DFT results

| Formula | Symmetry | System | Theory | Result |
|---|---|---|---|---|
| Ga7Te10 | R32 | Hg substituting for Ga (site 1 of 3), 1 in 14 | r2SCAN | substitution energy 0.93 eV |
| In3Ga3AsSb5 | No. 8 | neutral V_Ga (next to 2 As and 2 Sb), 36-site supercell | r2SCAN | mean outward shift of the defect site's first shell of neighbours -0.170 Å; largest shift of a host atom 0.548 Å |